transition-state theory on HSE06-D3(BJ)//r2SCAN+rVV10 (no better than guessing on published processes) predicts that the initial uptake of (tert-butyl)phosphine with no inhibitor on bare Si(100), with buckled dimers (p(2×2)) versus amorphous Si3N4 with 4.3 NH2 and 4.3 NH per nm² (gas-phase precursor at a pressure of 10 Pa) (remark: r2SCAN+rVV10 missed its lab check on sticking probabilities; first steps on ideal surfaces, not a film's selectivity; one patch of a glass that a learned potential made; the limits are for a further step that takes 1 s or no time; the slab has a lower form; this approach missed its lab check on selectivity; uptake on bare Si may be too low) has a lower bound on log10 of the ratio of the uptake rate on bare Si to that on Si<sub>3</sub>N<sub>4</sub> at 400 °C of 13.7, a lower bound on log10 of the ratio of the uptake rate on bare Si to that on Si<sub>3</sub>N<sub>4</sub> at 500 °C of 10.6, a lower bound on log10 of the ratio of the uptake rate on bare Si to that on Si<sub>3</sub>N<sub>4</sub> at 600 °C of 8.3, a log10 uptake rate ratio (bare Si/Si<sub>3</sub>N<sub>4</sub>, 400 °C, upper bound) of 17.6, a log10 uptake rate ratio (bare Si/Si<sub>3</sub>N<sub>4</sub>, 500 °C, upper bound) of 16.3 and a log10 uptake rate ratio (bare Si/Si<sub>3</sub>N<sub>4</sub>, 600 °C, upper bound) of 15.0.